MnFePd3Co3 (space group P2/m)
functional: MACE-MPA-0 (machine-learned potential)
lowest q = 0 optical phonon frequency ν_opt (minus sign if imaginary): 73.47 cm-1

Hf4Ti2SiGeO16 (space group P-4m2, no. 115)
functional: PET-OMat-S (machine-learned potential)
lowest q = 0 optical phonon frequency ν_opt (minus sign if imaginary): 71.03 cm-1

Pt3Hg (space group Pm-3m), +0.8% biaxial strain in the (111) plane
functional: LDA
lowest q = 0 optical phonon frequency ν_opt (minus sign if imaginary): 102.5 cm-1

rock-salt MgSe (space group Fm-3m), +1.5% uniaxial strain along [110], other dimensions held
functional: r2SCAN
lowest q = 0 optical phonon frequency ν_opt (minus sign if imaginary): 167.8 cm-1
average ε∞: 5.761
mean long-wavelength refractive index: 2.400
lab value: unstrained MgSe (rock salt, Fm-3m): refractive index 2.44 (at 589 nm); unstrained MgSe (rock-salt, Fm-3m): electronic permittivity 5.95

Pt3Ni3GeSi2 (space group Pm, no. 6)
functional: MACE-MPA-0 (machine-learned potential)
lowest q = 0 optical phonon frequency ν_opt (minus sign if imaginary): 61.91 cm-1

Sr2N (space group R-3m), +2.4% uniaxial strain along [0001]
functional: WC
lowest q = 0 optical phonon frequency ν_opt (minus sign if imaginary): 106.5 cm-1

cubic diamond (C), -2% strain applied along the [001] axis
functional: non-SCC DFTB (tight binding)
lowest q = 0 optical phonon frequency ν_opt (minus sign if imaginary): 1391 cm-1

Hf2GeSiO8 (space group C2/m, no. 12)
functional: SevenNet-0 (machine-learned potential)
lowest q = 0 optical phonon frequency ν_opt (minus sign if imaginary): 76.15 cm-1

Al-Re compound AlRe3 (space group R-3m, no. 166)
functional: MACE-MPA-0 (machine-learned potential)
lowest q = 0 optical phonon frequency ν_opt (minus sign if imaginary): -39.42 cm-1

Sn2NF4Cl (space group Pmmm)
functional: PET-MAD-S 1.6 (machine-learned potential)
lowest q = 0 optical phonon frequency ν_opt (minus sign if imaginary): -257.3 cm-1

potassium scandium titanium oxide (KScTi2O6) (space group I-42m, no. 121)
functional: MACE-MPA-0+D3(BJ) (machine-learned potential)
lowest q = 0 optical phonon frequency ν_opt (minus sign if imaginary): -220.7 cm-1

ordered In0.5Al0.5N (space group Pmc21, no. 26), (001) biaxial strain, ε = +2.4%
functional: PBE
lowest q = 0 optical phonon frequency ν_opt (minus sign if imaginary): 95.20 cm-1